DFT results

The Si(La)-Y(La) complex in A-La2O3 (Q = 0, S = 1/2, point group ~Cs) was studied in DD-PBE0 on HSE06 geometries (remark: this charge is never the stable one), where its N↑ − N↓ summed over all La atoms equals 0.42 electrons, its N↑ − N↓ summed over all O atoms equals 0.45 electrons, its N↑ − N↓ summed over all Si atoms equals 0.00 electrons and its N↑ − N↓ summed over all Y atoms equals 0.13 electrons.